DFT results

MgScAlO$_{4}$ (P2/m); r²SCAN+rVV10; net magnetic moment: 0.00 μB/atom
Ca4Y2Se7 (P-1); DFT-r2SCAN; net magnetic moment: 0.00 μB/atom
LaCI (C2/m); r²SCAN+rVV10; net magnetic moment: 0.00 μB/atom
Ba$_{2}$OTe (R$\bar{3}$m); r²SCAN+rVV10; net magnetic moment: 0.00 μB/atom
RbGeI$_{3}$ (Cc); r²SCAN+rVV10; net magnetic moment: 0.00 μB/atom
Sr$_{2}$PtH$_{2}$ (P$\bar{3}$m1); DFT-r2SCAN; net magnetic moment: 0.00 μB/atom
YNa$_3$IBr$_5$ (Fdd2); r²SCAN+rVV10; net magnetic moment: 0.00 μB/atom
CaThPt$_{3}$ (Cmmm); r²SCAN+rVV10; net magnetic moment: 0.00 μB/atom
BaNiSn$_{3}$ (I4mm); DFT-PBE; net magnetic moment: 0.00 μB/atom
YThNi$_{4}$ (P4/nmm); DFT-r2SCAN; net magnetic moment: 0.00 μB/atom
Pt5Si2 (I4/mmm); DFT-r2SCAN; net magnetic moment: 0.00 μB/atom
CaCu5-type SrCu5 (P6/mmm); DFT-r2SCAN; net magnetic moment: 0.00 μB/atom